Computed values

r2SCAN+rVV10 run on (C6H8N2)(C6Br2F4) (P-1) finished: avg. Bader vol. (C) = 9.1 Å³, avg. Bader vol. (H) = 6.6 Å³, avg. Bader vol. (N) = 14.9 Å³, avg. Bader vol. (Br) = 33.5 Å³, avg. Bader vol. (F) = 15.2 Å³
r2SCAN+rVV10 run on C12H12MnN10O2 (P21/c) finished: avg. Bader vol. (Mn) = 10.5 Å³, avg. Bader vol. (C) = 9.9 Å³, avg. Bader vol. (O) = 18.4 Å³, avg. Bader vol. (N) = 13.3 Å³, avg. Bader vol. (H) = 5.0 Å³